1. zinc-blende GaP in F-43m, interstitial C, charge +1, 1 unpaired electron: HSE06 (remark: from a small supercell, whose images affect the defect strongly) distance between C and its 2 nearest P neighbours 1.77 Å, harmonic carbon–phosphorus stretch constant for the 2 closest phosphorus atoms 15.9 eV/Å², distance between C and its nearest Ga neighbour 1.90 Å, bond-stretching force constant k between C and its nearest Ga neighbor 16.1 eV/Å²